Computed values

Within DFT-PBEsol, random substitution of silicon by zinc in NiSi (nickel monosilicide) (space group Pnma) (12.0 defects per 100 lattice sites, i.e. 24% of the Si sublattice) (remark: a cell changed shape, which a film might not allow) is found to have a typical d_NN(Zn–Zn) of 3.01 Å, a typical separation of Zn from its nearest Si neighbour of 2.60 Å, a typical separation of Zn from its nearest Ni neighbour of 2.37 Å, a typical d_NN(Si–Si) of 2.60 Å, a typical separation of Si from its nearest Ni neighbour of 2.26 Å and a typical d_NN(Ni–Ni) of 2.61 Å.